Calculated properties

crystal	symmetry	method	bulk modulus [GPa]
HfInNSc	P-6m2	DFT (r2SCAN)	130